## loss of one H atom from adsorbed CHOH to the surface, forming HCO* and H*, on Si-terminated TiSi$_{2}$ (C54) (111)
harmonic transition-state theory on r²SCAN+rVV10//rev-vdW-DF2 results
remark: the same calculation in rev-vdW-DF2 missed its lab check on barriers
log10 of the forward rate constant in s⁻¹ (200 °C): 8.3
log10 of the forward rate constant in s⁻¹ (300 °C): 9.1
log10 of the forward rate constant in s⁻¹ (400 °C): 9.7
log10 of the backward rate constant in s⁻¹ (300 °C, per site at unit coverages): 1.5

## amorphous Ga-Zn oxide (Ga:Zn = 1:1), Zn atom (bonded to 5 O at 1.94 to 2.39 Å), defect-free, quenched sample 1
r²SCAN with semicore states results
remark: such values missed their lab check; a learned potential made the glass
quadrupole coupling C_Q of ⁶⁷Zn: -10.5 MHz

## 4H-SiC (11$\bar{2}$0) surface with the remaining sites H-covered, reaction SiH4(g) → SiH3* + H* (dissociative adsorption; SiH3 goes to the C atom and H to the Si atom) at two bonded surface atoms (bare Si and bare C), 1.07 nm² cell
rev-vdW-DF2//r²SCAN+rVV10 results
remark: not checked against measurements
adsorption energy before reaction (negative if bound): -0.35 eV
reaction energy (from the separated reactants to the product): -2.54 eV

## dissociation step *Rh(CH$_{2}$CHCH$_{2}$)$_{3}$ → *Rh(CH$_{2}$CHCH$_{2}$)$_{2}$ + *CH$_{2}$CHCH$_{2}$ on the (110) facet of RhAl terminated by both Al and Rh
harmonic transition-state theory on rev-vdW-DF2 results
remark: this method missed its lab check on barriers; only an estimate, as no saddle converged
log10 of the forward rate constant in s⁻¹ (200 °C): 5.4
log10 of the forward rate constant in s⁻¹ (300 °C): 6.7
log10 of the forward rate constant in s⁻¹ (400 °C): 7.6
log10 of the backward rate constant in s⁻¹ (300 °C, per site at unit coverages): -14.3
log10 of the reaction probability per collision from the gas (300 °C): -4.0

## (010) surface of fluorinated β-Ga$_{2}$O$_{3}$, 11.6 F atoms/nm², reaction Ga* + 3 F* + 3 H2O(g) → Ga vacancy + Ga(OH)3(g) + 3 HF(g) at a top Ga atom (originally bonded to 3 F and 2 O), 1.37 nm² cell
HSE06-D3(BJ)//r²SCAN+rVV10 results
remark: r2SCAN+rVV10 missed its lab check on which materials etch; the surface is metastable, as it has a lower form
overall reaction energy per atom removed: 4.96 eV

## bare, distorted (100) surface of cubic TaN, C atom (in C4F2; bonded to F and 2 C) of reacted hexafluorobutadiene (split into C4F2 (on N and Ta) and 4 × F (on Ta)), coverage 0.65 per nm²
RPBE ΔSCF on r²SCAN+rVV10 geometries results
remark: its lab check passed, but had no case like this; the thin slab distorts; the surface is metastable, as it has a lower form; the slab is probably too thin, so it may be 0.4 eV off; other products may be lower
core-level C 1s binding energy (from the Fermi level, calibrated to one measured line): 285.99 eV

## elementary step MoO(OH)(ads) + H(ads) → MoO(ads) + H$_{2}$O(ads) on the Si-terminated (110) surface of Mo$_{5}$Si$_{3}$
rev-vdW-DF2 results
remark: this method puts whole depositions too far uphill
reaction energy (each species adsorbed separately): 1.29 eV

## gas-phase dissociative electron attachment e⁻ + Si(NMe2)3(OiPr) → Si(NMe2)3 + OiPr⁻
ωB97M-V//ωB97X-D3(BJ) results
remark: not checked against measurements
thermochemical threshold energy at 0 K: 3.63 eV

## BPSG oxide with atomic ratios B/Si = 3/14 and P/Si = 2/14 (simulation cell Si$_{28}$B$_{6}$P$_{4}$O$_{75}$), reaction Si-O + H2O → Si-OH + H-O of one molecule with one Si-O bond, at one 1.64 Å bond picked as typical, with the attacked Si bonded to 4 O, and the leaving O to 2 Si at an angle of 128° to the bond, in the product
r²SCAN+rVV10 results
remark: the glass is a bond-switching model
distance from the attacked Si to the leaving O: 3.81 Å
distance from the attacked Si to the molecule's O: 1.60 Å
distance from the molecule's O to the transferred H: 3.33 Å
distance from the leaving O to the transferred H: 0.97 Å

## HfCl$_{4}$ at the OH-terminated Si(111) surface, one OH per topmost Si, coverage 0.87 per nm², intact
rev-vdW-DF2//r²SCAN+rVV10 results
remark: not checked against measurements; an idealized termination
adsorption energy (negative if bound): -0.95 eV

## overlayer of Al$_{2}$O$_{3}$ on (001)-oriented In$_{0.5}$Ga$_{0.5}$As terminated by arsenic atoms, O atom (bonded to 3 Al at 1.79 to 1.85 Å; 4.1 Å into the amorphous Al2O3 from the interface) in a stack
PBEsol ΔSCF on HSE06 geometries results
remark: atoms' shifts narrowly missed their lab check; one small model of the interface; the alloy is an ordered stand-in
core-level O 1s binding-energy shift (relative to the mean line inside the amorphous Al2O3): 0.18 eV
initial-state part of the O 1s shift (relative to the mean line inside the amorphous Al2O3): 0.14 eV
final-state (screening) part of the O 1s shift (relative to the mean line inside the amorphous Al2O3): 0.04 eV

## YCoGe$_{2}$ (space group Cmcm), r2SCAN structure, axes c < a < b
r2SCAN results
ballistic conductance per area (across the (111) plane): 0.650 ×10¹⁵ S/m²

## adatom of oxygen on the (110)-oriented rhodium surface, 1.6 O atoms/nm², most stable site
rev-vdW-DF2 results
vibrational frequency of O in the fixed host (lowest of three modes): 150 cm⁻¹
vibrational frequency of O in the fixed host (middle of three modes): 441 cm⁻¹
vibrational frequency of O in the fixed host (highest of three modes): 540 cm⁻¹

## amorphous In-Ga-Zn-O (In:Ga:Zn = 4:1:1), O atom (bonded to 2 In and 1 Ga; to 2 In, 1 Ga and 1 Zn without the defect; 2.47 Å from the defect) at an O vacancy holding two H (charge +2; as one H on metal and a hydroxyl; the missing O was bonded to 3 In and 1 Ga; nearest metals In at 2.2 Å, In at 2.2 Å, In at 2.3 Å, Ga at 2.4 Å and In at 3.1 Å)
r2SCAN results
remark: not checked against measurements; a learned potential made the glass; without the cell's charged background, about 0.2 eV higher per unit of positive charge; with the core hole its sign may differ
initial-state O 1s binding-energy shift (relative to its element's mean in the defect-free film): 0.05 eV
initial-state O 1s binding-energy shift (relative to the same atom without the defect): 0.23 eV

## gaseous HfCl3(NHMe), name: trichloro(methylamido)hafnium
ωB97X-D3(BJ) results
Hf-Cl distance (center to ligand): 2.334 Å
Hf-N distance: 1.983 Å
smallest Cl-Hf-Cl angle: 109 degrees
largest Cl-Hf-Cl angle: 113 degrees
Cl-Hf-N angle: 107 degrees

## Tl (space group Im$\bar{3}$m), r2SCAN structure
LAK results
remark: the lattice has imaginary phonons at 295 K in one or more functionals
product ρλ of resistivity and mean free path (constant mean free path): 9.74 ×10⁻¹⁶ Ω m²

## A15 Ta$_{3}$Sn, r2SCAN structure
LAK results
product ρλ of resistivity and mean free path (constant mean free path): 11.7 ×10⁻¹⁶ Ω m²

## the reaction Al(CH3CH(CH2)CH3)3Cl* → Al(CH3CH(CH2)CH3)3* + Cl* on Al-terminated γ-TiAl(110)
rev-vdW-DF2 results
Al-Cl distance in the transition state (breaking bond): 4.32 Å
magnitude of the transition state's imaginary frequency (rigid slab): 47 cm-1
net Bader charge on the adsorbate in the transition state: -1.02 e
zero-point correction to the forward barrier: -0.03 eV

## Ru (space group P63/mmc), cleavage through a sheet of interstitial H in the (0001) plane, 3.95 H per nm² or 1 per 4 primitive cells of the plane, neutral cell, cut between atomic planes 2.13 Å apart, with H on the relaxed surface after cleaving
r2SCAN results
work function (of the face with H): 5.0 eV

## gaseous PH(tBu), name: (tert-butyl)hydridophosphorus
B2GP-PLYP-D3(BJ)//ωB97X-D3(BJ) results
remark: not checked against measurements
vertical ionization energy: 8.52 eV
adiabatic ionization energy (the cation is rearranged): 6.65 eV
vertical electron affinity: 0.91 eV
adiabatic electron affinity: 0.99 eV
anion vertical detachment energy: 1.01 eV

## amorphous Si3N4 with 4.3 NH2 and 4.3 NH per nm², reaction Ru(chd)(CO)3 → Ru(chd)(CO)2* + CO (Ru(chd)(CO)3 = tricarbonyl(1,3-cyclohexadiene)ruthenium) at a full inhibitor layer of butanal (bound by butanal → C4H8O*; 0.9 per nm²), 1.16 nm² cell, gas at 10 Pa
transition-state theory on r²SCAN+rVV10 results
remark: not checked against measurements; an unconfirmed saddle; its edge-sharing tetrahedra may be unusually reactive; one patch of a glass that a learned potential made; the slab has a lower form; with estimated vibrations
log10 of the net rate per site in s⁻¹, ignoring competing reactions (150 °C): -11.2
log10 of the net rate per site in s⁻¹, ignoring competing reactions (250 °C): -9.3
log10 of the net rate per site in s⁻¹, ignoring competing reactions (350 °C): -7.9

## fluorinated monoclinic HfO$_{2}$($\bar{1}$11) with a surface F density of 18.3 × 10¹⁴ cm⁻², C atom (bonded to 3 H and N; one of 8 alike) of intact adsorbed Hf(NMe2)4, coverage 0.76 per nm²
r²SCAN on r²SCAN+rVV10 geometries results
remark: the surface is metastable, as it has a lower form; a bond of the surface opens
Bader charge of C (ground state): 0.31 e
Bader charge of C (with the core hole, counting its charge): -0.80 e
adsorbate's gain of Bader electrons with the core hole (which overstates the charge transfer): 0.15
range of the initial-state C 1s shifts over the like atoms (highest less lowest): 0.90 eV

## clean α-Al$_{2}$O$_{3}$(0001), O atom (bonded to C and Al, and to Al of the surface) of intact adsorbed AlMe2(OiPr), coverage 0.73 per nm²
r²SCAN ΔSCF on r²SCAN+rVV10 geometries results
remark: not checked against measurements; at best metastable, as a reacted form is lower
core-level O 1s binding-energy shift (relative to O bonded to C and Al in gaseous AlMe2(OiPr)): 0.62 eV
initial-state part of the O 1s shift (relative to O bonded to C and Al in gaseous AlMe2(OiPr)): 1.53 eV
final-state (screening) part of the O 1s shift (relative to O bonded to C and Al in gaseous AlMe2(OiPr)): -0.91 eV

## (101) surface of α-cristobalite SiO$_{2}$ bearing 2.4 trimethylsiloxy and 2.4 OH groups per nm², etch step (*O)Si(CH3)3 + HCl(g) → *OH + SiCl(CH3)3(g) (HCl breaking the last Si-O back bond), 1.63 nm² cell
ωB97M-V//r²SCAN+rVV10 with a CCSD(T) cluster correction results
remark: r2SCAN+rVV10 missed its lab check on barriers
activation barrier (from the adsorbed state): 1.89 eV
transition-state energy (relative to the separated reactants): 1.45 eV
reverse barrier (from the adsorbed products): 1.81 eV

## InP (space group F$\bar{4}$3m), (111) intrinsic stacking fault, with 10×10²⁰ free holes per cm³
LDA on r²SCAN geometries results
remark: not checked against measurements
fault energy: 23.0 mJ/m²

## formation of the Mo(O)H⁺/H⁻ ion pair in electron collisions with free Mo(O)H$_{2}$ molecules
r²SCAN-D4//ωB97X-D3(BJ) results
remark: not checked against measurements
thermochemical threshold energy at 0 K: 10.24 eV

## Si$_{4}$O$_{5}$N$_{2}$/Si(001), Si dangling bond (backed by three Si, a model of the Pb1 centre) near the interface, 1.0 Å into the Si from interface 2, total charge 0, reaction: among the atoms of Si-F + H2O, a step that breaks Si-F and Si-O and forms Si-O and Si-F
r²SCAN+rVV10 results
remark: one path at one site in one model; a more direct path may be much lower; not checked against measurements
forward barrier: 2.46 eV
reverse barrier: 1.66 eV

## tetragonal (P42/nmc) Hf0.5Zr0.5O2 with Ce on 25% of the cation sites, stress-free, one quasi-random Hf12Zr12Ce8O64 cell
HSE06 results
remark: the same calculation in r2SCAN+rVV10 missed its lab check; the tetragonal cell is distorted, and is tetragonal only on average
mean static permittivity (at fixed strain): 44.9
lowest principal static permittivity (at fixed strain): 22.9
middle principal static permittivity (at fixed strain): 51.0
highest principal static permittivity (at fixed strain): 60.8

## gaseous CH3CHNCH(CH3)2
ωB97M-V//ωB97X-D3(BJ) results
remark: not checked against measurements
adiabatic ionization energy: 8.46 eV

## CH$_{4}$ surface species on an Al$_{3}$Ta(110) slab with aluminum termination
rev-vdW-DF2 results
remark: this method missed its lab check on binding energies
harmonic free energy of adsorption at 10 Pa (200 °C): 0.67 eV
harmonic free energy of adsorption at 10 Pa (300 °C): 0.82 eV
harmonic free energy of adsorption at 10 Pa (400 °C): 0.96 eV

## gas-phase reaction SiH3Me → SiH3 + Me
a collision-limit estimate on r²SCAN-D4//PBE0-D3(BJ) results
remark: not checked against measurements
log10 of an upper bound on the high-pressure rate constant in s⁻¹ (200 °C): -19.4
log10 of an upper bound on the high-pressure rate constant in s⁻¹ (300 °C): -12.9
log10 of an upper bound on the high-pressure rate constant in s⁻¹ (400 °C): -8.3

## neutral Li atom interacting with a second neutral Li atom in vacuum, lowest electronic state found, head-on collision, by centre-of-mass energy
scalar-relativistic LDA results
remark: not checked against measurements
distance of closest approach (at 1000 eV): 0.0861 Å